Task: estimate the ωB97M-V//r2SCAN+rVV10 result for the reaction N-H* + SiMe3(NMe2) → N-SiMe3* + HNMe2 (SiMe3(NMe2) = (dimethylamino)trimethylsilane) on Si(100)-(2×1), with one NH2 and one H on each dimer, and every NH2 on the same side of the row (1.18 nm² cell) (remark: not checked against measurements).
Answer: ΔE, separated reactants → adsorbed products -0.84 eV, overall energy change of reaction from isolated reactants to isolated products -0.40 eV and gaseous product desorption energy 0.44 eV

Task: estimate the r2SCAN+rVV10//rev-vdW-DF2 result for CH₃C(CH)OH(ads) → CH₃C(CH)O(ads) + H(ads) on the Ir(211) surface (remark: not checked against measurements).
Answer: reaction energy relative to isolated adsorbed species, without coadsorbate interactions -0.71 eV

Task: estimate the r2SCAN+rVV10 result for the etch step *CoCl2 + *Cl → CoCl3(g) (the Co is an adatom, and takes Cl from the terrace) on Cl-covered Co(0001) (1.2 Cl atoms per nm² on the terrace) (0.84 nm² cell) (remark: not checked against measurements).
Answer: reaction energy to the adsorbed products, before desorption 0.06 eV

Q: What does RPBE//rev-vdW-DF2 give for CH₃C(O)₂CHC(CH₃)O* → CH₃C(CH)O* + CH₃C(O)O* on Rh(111) (remark: not checked against measurements)?
A: The reaction energy relative to isolated adsorbed species, without coadsorbate interactions is -1.89 eV.

Task: estimate the RPBE//rev-vdW-DF2 result for the reaction Co(iPr-amd)* + H* → Co* + HiPr-amd* on Co/Si-terminated CoSi(100) (HiPr-amd: N,N'-diisopropylacetamidine, iPr-amd: N,N'-diisopropylacetamidinate) (remark: this method puts whole depositions too far uphill).
Answer: reaction energy relative to isolated adsorbed species, without coadsorbate interactions 0.70 eV

Q: What does rev-vdW-DF2//r2SCAN+rVV10 give for the reaction MoOCl4 → MoOCl3* + Cl* on amorphous-like RuO₂ layer on Ru(0001) with 3.8 surface OH per nm² (modelling Ru's native oxide) (1.57 nm² cell) (remark: not checked against measurements; its electronic state is in doubt; one patch of a glass that a learned potential made)?
A: The energy of the adsorbed products relative to the separated reactants, with surface annealing is -1.64 eV.

Q: What does optB88-vdW//r2SCAN+rVV10 give for the reaction RuO4 → RuO4* (between the inhibitors) at a full inhibitor layer of benzotriazole (bound by benzotriazole → C6H4N3* + ½ H2; 5.0 per nm²), less one molecule per cell, on clean TiN(100) surface (1.78 nm² cell) (remark: not checked against measurements)?
A: The ΔE, separated reactants → adsorbed products is -5.06 eV.

Task: estimate the optB88-vdW//rev-vdW-DF2 result for the reaction MoCl5* + BH2* → MoCl4* + BH2Cl* on Mo(321) (remark: this method puts whole depositions too far uphill).
Answer: reaction energy relative to isolated adsorbed species, without coadsorbate interactions 0.27 eV

Q: What does optB88-vdW//rev-vdW-DF2 give for PtF₅(ads) → PtF₄(ads) + F(ads) on Si-terminated PtSi(011) (axes b < a < c) (remark: this method puts whole depositions too far uphill)?
A: The reaction energy relative to isolated adsorbed species, without coadsorbate interactions is -3.01 eV.

Q: What does RPBE//r2SCAN+rVV10 give for the etch step *Al + *Cl → AlCl(g) (the Al is an adatom, and takes Cl from the terrace) on RuAl(110) with 1.0 Cl per nm² on its terrace (1.00 nm² cell) (remark: not checked against measurements; its electronic state is in doubt; r2SCAN+rVV10's magnetism here may be an artefact)?
A: The reaction energy to the separated products is 1.93 eV, the reaction energy to the adsorbed products, before desorption is -0.67 eV and the energy change on desorption of the gaseous product is 2.60 eV.

Task: estimate the rev-vdW-DF2//r2SCAN+rVV10 result for the reaction PhCOOH → C7H5O2* + H* (by C-H scission; PhCOOH = benzoic acid) on W (110), bare (1.13 nm² cell) (remark: not checked against measurements).
Answer: ΔE, separated reactants → adsorbed products -3.82 eV

Q: What does rev-vdW-DF2 give for the reaction Ru(acac)2(CO)2* + O* → Ru(CH3C(O)CHC(CH2)O)(acac)(CO)2* + OH* on Ru(0001) (acac: acetylacetonate) (remark: this method puts whole depositions too far uphill)?
A: The reaction energy relative to isolated adsorbed species, without coadsorbate interactions is -0.90 eV.

Q: What does optB88-vdW//r2SCAN+rVV10 give for the reaction [C6H4N3]* + Hf(NMe2)4 → NMe2* + [C6H4N3]Hf(NMe2)3 (Hf(NMe2)4 = tetrakis(dimethylamido)hafnium) at a full inhibitor layer of benzotriazole (bound by benzotriazole + OH* → C6H4N3* + H2O; 2.1 per nm²) on amorphous SiO₂ surface bearing 4.1 OH groups per nm² (1.45 nm² cell) (remark: not checked against measurements; one patch of a glass that a learned potential made; the slab has a lower form)?
A: The ΔE, separated reactants → adsorbed products is -1.97 eV and the overall energy change of reaction from isolated reactants to isolated products is -0.34 eV.

Task: estimate the optB88-vdW//rev-vdW-DF2 result for *AlF → *Al + *F on the mixed Al/Rh-terminated RhAl(110) surface (remark: this method puts whole depositions too far uphill).
Answer: reaction energy relative to isolated adsorbed species, without coadsorbate interactions 1.36 eV

Task: estimate the rev-vdW-DF2//r2SCAN+rVV10 result for the reaction SiCl2(g) → SiCl2* (addition to dangling bonds; the Si atom bridges the two sites) at the two atoms of one dimer (bare Ge and bare Ge) on clean Ge(001)-2x1 (2.56 nm² cell) (remark: not checked against measurements).
Answer: reaction energy from separated reactants to product -1.69 eV

Task: estimate the optB88-vdW//rev-vdW-DF2 result for the reaction cyclo[C(CH2CH3)(SiI2)CHCHCHCH]* → (EtCp)* + SiI2* on Si-terminated IrSi(011) (axes b < a < c) (remark: not checked against measurements).
Answer: reaction energy relative to isolated adsorbed species, without coadsorbate interactions 0.06 eV

Q: What does rev-vdW-DF2 give for *SiHF → *SiF + *H on CoSi₂(111) (Si-terminated) (remark: not checked against measurements)?
A: The reaction energy relative to isolated adsorbed species, without coadsorbate interactions is -0.12 eV.

Task: estimate the rev-vdW-DF2 result for CH₃C(N)NC(CH₂)CH₂O(ads) → CH₃C(N)NC(CH₂)CH₂(ads) + O(ads) on the Cu(111) surface (remark: not checked against measurements).
Answer: reaction energy relative to isolated adsorbed species, without coadsorbate interactions 0.28 eV

Task: estimate the RPBE//r2SCAN+rVV10 result for the etch step ClF3(g) → Cl (on 1 Al) + 2 F (each on 1 Al) + F (on 2 Al) (ClF3 breaking its Cl-F bond) on uncovered Al(111) surface (1.10 nm² cell) (remark: not checked against measurements).
Answer: reaction energy relative to the separated reactants -10.86 eV

Task: estimate the optB88-vdW//rev-vdW-DF2 result for CCHC(CHC)CHC* → CCHCCHC* + CHC* on Ni(111) (remark: not checked against measurements).
Answer: reaction energy relative to isolated adsorbed species, without coadsorbate interactions 0.31 eV

Q: What does optB88-vdW//rev-vdW-DF2 give for the dissociation of SiI₃N(C(CH₃)(NCH₃))(CH₃)* into SiI₂N(C(CH₃)(NCH₃))(CH₃)* and I* on the Si-terminated (011) surface of MnP-type RhSi (axes b < a < c) (remark: not checked against measurements; a lower, chelated state may have been missed)?
A: The reaction energy relative to isolated adsorbed species, without coadsorbate interactions is -1.89 eV.

Q: What does rev-vdW-DF2//r2SCAN+rVV10 give for the reaction Hf(NMe2)4 → Hf(NMe2)3* + NMe2* (dissociative adsorption) on AlN(101̄0) clean surface (0.93 nm² cell) (remark: not checked against measurements)?
A: The reaction energy from separated reactants to product is -4.79 eV and the energy of reaction from isolated reactants to product, at the best site identified is -5.12 eV.

Task: estimate the RPBE//rev-vdW-DF2 result for the bond-breaking step that turns adsorbed Al(C₂H₅)Cl₂ into adsorbed Al(C₂H₅)Cl plus chlorine adatom on Al/Ni-terminated NiAl(110) (remark: this method puts whole depositions too far uphill).
Answer: reaction energy relative to isolated adsorbed species, without coadsorbate interactions 0.38 eV

Task: estimate the rev-vdW-DF2 result for the reaction Mo(N(CH3)2)4(NH3)* → Mo(HN(CH3)2)(N(CH3)2)3(NH2)* on Mo/N-terminated β-Mo2N(001) (remark: this method puts whole depositions too far uphill).
Answer: reaction energy relative to isolated adsorbed species, without coadsorbate interactions -1.16 eV